tetragonal S1 Si1 U1 (P4/nmm)
functional: r2SCAN
average DOS within approximately ±0.2 eV of the Fermi level: 0.706 states/eV per atom
electron spin polarization in an energy window around EF: 58.07 %
maximum site-projected spin moment: 1.821 μB

GeBiTe3 (P-31m)
functional: HSE06+D3(BJ)
average electron effective mass: 0.14 mₑ